DFT results

| Crystal | System | Method | Remark | Shortest S-Ir distance [Å] | Bader charge of the S solute [e] | Expansion normal to the boundary, relative to the clean one [Å] |
|---|---|---|---|---|---|---|
| S solute at the Ir Σ5(210)[001] STGB (fcc) | Ir-site substitution, solute areal density 3.03 nm⁻² | r2SCAN | the solute changed the boundary's structure | 2.22 | -0.25 | 0.01 |